Calculated properties

Calculations on Ga2Ge3O15Sc4 (#9) with r2SCANh yield a calculated band gap of 5.25 eV.
With HSE06, we obtain for a (11-20)-oriented surface of CTaTiZn (#160) (slab thickness = 6.1 Å) a calculated band gap of 0.00 eV.
In experiments on bulk Co2Ge (hexagonal, P63/mmc), the band gap is 0 eV (metallic, no gap). With HISS, we obtain for a (1 0 0)-oriented surface of Co2Ge (#62) (slab thickness = 7.4 Å) a calculated band gap of 0.00 eV.
Calculations on a slab cut parallel to the (0001) plane of Sc3Zr (about 8 Å thick, with lutetium in place of the outermost scandium) with HSE12s yield a calculated band gap of 0.00 eV.
Calculations on HfNbCS (P-6m2) with r²SCAN yield a calculated band gap of 0.00 eV.
Calculations on the (100) surface of Cs2GeCl5Br (I4mm) (11.0 Å film) with HISS yield a calculated band gap of 3.86 eV.
Calculations on the (11-20) surface of MgCd3S3Se (P3m1) (6.2 Å film) with HSE06 yield a calculated band gap of 3.03 eV.
With HSE06+D3(BJ), we obtain for S6TaW2 (#8) a calculated band gap of 0.00 eV.
Calculations on a (0 1 0)-oriented surface of AgLa2NiZn (#11) (slab thickness = 4.5 Å) with HSE06 yield a calculated band gap of 0.00 eV.
With SOGGA, we obtain for a (11-20)-oriented surface of Br6K3La (#148) (slab thickness = 16.5 Å) a calculated band gap of 3.26 eV.
With vdW-DF2, we obtain for a (1 1 0)-oriented surface of GaRu4Sc5 (#123) (slab thickness = 9.1 Å) a calculated band gap of 0.00 eV.
Calculations on a (11-20)-oriented surface of AsCuSr (#194) (slab thickness = 4.2 Å) with LDA yield a calculated band gap of 0.82 eV.